When Pb2Mg3S4Se (R3m) is calculated with DFT (r2SCAN), the volume is 27.6 Å³/atom.